DFT results

Calculations on an O atom (of a hydroxyl; neighbours Ga at 2.09 Å (which has 5 O), In at 2.32 Å (5 O), In at 2.49 Å (6 O); H at 0.982 Å; 0.98 Å from the defect) at interstitial H (charge -1; as a hydroxyl; nearest metals Ga at 2.6 Å, Ga at 2.7 Å, Zn at 2.8 Å, In at 2.9 Å and In at 3.0 Å) in low-density a-InGaZnO4 model with ρ = 5.53 g·cm⁻³ with r2SCAN (remark: such values missed their lab check; a learned potential made the glass; metals trap two of the electrons, and in HSE06 such forms are almost never as stable as charge +1; includes a lasting rearrangement of the glass) yield a ¹⁷O QCC (C_Q) of -5.23 MHz and an asymmetry parameter η of the electric field gradient tensor of 0.14.